DFT results

Ta5Si3 (Fmmm), neutral Ta vacancy (4-fold site), 32-atom cell, Si-rich by TPSS (remark: doubtful: it includes the strain energy of another functional's geometry) => ΔEf 1.88 eV
GeSi14C (P3m1), neutral Si-site vacancy (site 2 of 14), 48-site supercell, all Δμ = 0 relative to the elemental phases by SevenNet-l3i5 (machine-learned potential) => ΔEf 2.04 eV
ordered ZnS0.4Te0.6 (Cm), neutral Zn-site vacancy (site 2 of 5), 30-site supercell, all Δμ = 0 relative to the elemental phases by DFT (r2SCAN) => ΔEf 2.16 eV
cubic SrTiO3 (Pm-3m), neutral O vacancy, 40-atom cell, from the pure elements by MACE-MPA-0+D3(BJ) (machine-learned potential) => ΔEf 5.13 eV
Ga2AlP2As (P3m1), neutral As-on-Ga antisite (next to 3 As and 1 P), 24-atom cell, from the pure elements by DFT (r2SCAN) (remark: doubtful: it includes the strain energy of another functional's geometry) => ΔEf 2.43 eV
ordered In0.5Ga0.25Al0.25As (R3m), neutral In-site vacancy (site 2 of 2), 32-site supercell, all Δμ = 0 relative to the elemental phases by DFT-PBEsol (remark: doubtful) => ΔEf 2.85 eV
ordered AlP0.5Sb0.5 (P-4m2), neutral Sb-on-P antisite, 32-site supercell, all Δμ = 0 relative to the elemental phases by PET-OMat-S (machine-learned potential) => ΔEf 0.78 eV
BiSb3SeTe5 (Cm), neutral Sb-site vacancy (site 3 of 3), 30-site supercell, all Δμ = 0 relative to the elemental phases by r²SCAN+rVV10 => ΔEf 2.05 eV
InGaSeTe (P-6m2), neutral Ga-on-In antisite, 32-atom cell, from the pure elements by PET-OMAD-S (machine-learned potential) (remark: doubtful: it includes the strain energy of another functional's geometry) => ΔEf -0.16 eV
AlBNP (P-6m2), neutral B-on-P antisite, 48-site supercell, all Δμ = 0 relative to the elemental phases by DFT (LDA) (remark: doubtful: it includes the strain energy of another functional's geometry) => ΔEf 2.50 eV
InAlN2 (I-42d), neutral N vacancy, 32-atom cell, from the pure elements by PBEsol+D3(BJ) (remark: doubtful: it includes the strain energy of another functional's geometry) => ΔEf 3.88 eV
Ni2PtIrSi4 (Pm), neutral native Ni interstitial, 32-site supercell, all Δμ = 0 relative to the elemental phases by DFT-PBE (remark: doubtful: it includes the strain energy of another functional's geometry) => ΔEf 0.88 eV
Cd2HgSeTe2 (P3m1), neutral Hg-on-Se antisite, 24-atom cell, from the pure elements by DFT-PBEsol => ΔEf 2.52 eV
MgInAlO4 (R3m), neutral O vacancy (next to 3 In and 1 Mg), 28-atom cell, from the pure elements by SevenNet-0 (machine-learned potential) => ΔEf 5.13 eV
ordered Ga0.75Al0.25As (P1), neutral As-on-Ga antisite (site 2 of 3), 32-atom supercell under +1% (001) biaxial strain ({311} of the parent cubic lattice), pure-element chemical potentials by PET-OMat-S (machine-learned potential) => ΔEf 1.89 eV
Sn2Si4C3Ge3 (P3m1), neutral C vacancy (site 2 of 3), 36-atom cell, from the pure elements by DFT (LDA) (remark: doubtful: it includes the strain energy of another functional's geometry) => ΔEf 0.15 eV
BiSbTe3 (R3m), neutral Sb-site vacancy, 35-site supercell, all Δμ = 0 relative to the elemental phases by DFT (LDA) (remark: doubtful: it includes the strain energy of another functional's geometry) => ΔEf 1.90 eV
CsNC (Amm2), neutral native C interstitial, 36-site supercell, all Δμ = 0 relative to the elemental phases by DFT-PBEsol => ΔEf 0.40 eV
CrTiC2 (R-3m), neutral Ti-on-Cr antisite, 28-site supercell, all Δμ = 0 relative to the elemental phases by DFT-PBEsol => ΔEf -1.69 eV
TaZrC2 (R-3m), neutral Ta-site vacancy, 28-site supercell, all Δμ = 0 relative to the elemental phases by MACE-MPA-0 (machine-learned potential) => ΔEf 6.16 eV
ordered In0.25Ga0.75Te0.5Se0.5 (P3m1), neutral native In interstitial, 32-site supercell, all Δμ = 0 relative to the elemental phases by RPBE+D3 (remark: doubtful: it includes the strain energy of another functional's geometry) => ΔEf 1.88 eV
ordered W0.5Mo0.5Se2 (P-6m2), neutral Mo-site vacancy, 24-atom supercell at -1.6% equibiaxial strain parallel to (0001), pure elements as reservoirs by PBE+D3(BJ) => ΔEf 5.15 eV
ordered Sn0.25Ge0.25Si0.5O2 (Immm), neutral O-site vacancy (next to 1 Ge, 1 Si and 1 Sn), 36-site supercell, all Δμ = 0 relative to the elemental phases by DFT-PBEsol => ΔEf 4.11 eV
B-niobium(V) oxide, neutral O-site vacancy (next to 3 Nb), 28-atom simulation cell, O-rich chemical potentials by PW91 (remark: doubtful: it includes the strain energy of another functional's geometry) => ΔEf 5.78 eV